First-principles data

| formula | case | functional | remark | energy of the proposed path's top relative to the gas-phase reactant [eV] |
|---|---|---|---|---|
| SiH₂F₂(a) → SiHF₂(a) + H(a) on the Ir(100) facet | - | rev-vdW-DF2 | this method missed its lab check; it probably has a faster way to split; no saddle, as the path falls straight to the products; a reactant or product has no intact minimum | -0.23 |
| dissociation of adsorbed TaI₅ into adsorbed TaI₄ and adsorbed I on the Al-terminated (110) surface of Al₃Ta precovered with 5.7 I per nm² | lateral cell area: 1.4 nm² | optB88-vdW//rev-vdW-DF2 | the same calculation in rev-vdW-DF2 missed its lab check on clean surfaces' barriers; the layer rearranges into a higher form than its reference, and a lower one may exist; any barrier to entering the layer is left out; no saddle was found on the path | -0.30 |